{"compound": "InAl3As4", "space_group": "P-43m", "system": "temperature: 300", "method": "Boltzmann equation in r2SCAN+rVV10", "mean phonon thermal conductivity κ_ph at room temperature calculated using r2SCAN with van der Waals corrections [W/m·K]": 30.4, "lowest directional κ_L at room temperature (r2SCAN, phonon BTE) [W/m·K]": 30.44, "κ_L anisotropy (max/min) at room temperature from the r²SCAN phonon BTE": 1.00, "mean fractional phonon linewidth at room temperature from r²SCAN Boltzmann transport calculations [%]": 0.36, "off-diagonal share of the lattice thermal conductivity at room temperature from r2SCAN Boltzmann transport [%]": 0.69}
{"compound": "Na2TiCl6", "space_group": "P-3m1", "method": "r2SCAN+U+rVV10", "magnetic moment [Bohr magnetons per atom]": 0.0}
{"compound": "CaTaNbO4", "space_group": "Pmm2", "system": "temperature: 300", "method": "Boltzmann equation in PET-MAD, on a structure that the potential relaxed and DFT didn't", "direction-averaged lattice thermal conductivity at room temperature from the phonon BTE with a machine-learning interatomic potential [W/m·K]": 18.53, "lattice thermal conductivity along the most conductive direction at room temperature from the Boltzmann transport equation with a machine-learned potential [W/m·K]": 29.72, "lattice contribution to the thermal conductivity at room temperature, minimized over direction (Boltzmann equation, ML interatomic potential) [W/m·K]": 5.23, "anisotropy factor κ_lat(max)/κ_lat(min) at room temperature from the BTE with MLIP force constants": 5.68, "direction-averaged LTC in the isotopically pure limit at room temperature (MLP-based phonon BTE) [W/m·K]": 18.72, "mean ratio of phonon linewidth to phonon frequency at room temperature from the Boltzmann equation with MLIP force constants [%]": 0.70}
{"compound": "HfZr3N4", "space_group": "P3m1", "system": "(10-11) surface", "method": "DFT (r2SCAN)", "surface energy [J m⁻²]": 2.1}
{"compound": "PtBe2Al", "space_group": "Fm-3m", "method": "DFT (r2SCAN)", "magnetic moment [Bohr magnetons per atom]": 0.0}
{"compound": "CuIn2S4", "space_group": "Fd-3m", "system": "spin-orbit: if heavy", "method": "isotropic Eliashberg theory in r2SCAN", "isotropic Migdal–Eliashberg critical temperature [K]": 0.0}
{"compound": "Pb8NiSi6O21", "space_group": "R-3c", "system": "temperature: 300", "method": "Boltzmann equation in r2SCAN", "mean phonon Γ/ω (r2SCAN, 300 K) [%]": 6.2, "off-diagonal share of κ_lat at room temperature with the r2SCAN meta-GGA [%]": 54}
{"compound": "Ti3Ru2OsP3", "space_group": "Amm2", "system": "spin-orbit: if heavy", "method": "Eliashberg theory (on r2SCAN's linear response, with PBEsol's spin-orbit correction)", "ξ_0 (clean limit, r2SCAN + any SOC correction) [nm]": 5, "relative spread of the superconducting gap over the Fermi surface (r2SCAN, with any SOC correction) [%]": 25, "λ⟨ω²⟩ (r2SCAN, with any SOC correction) [meV²]": 569}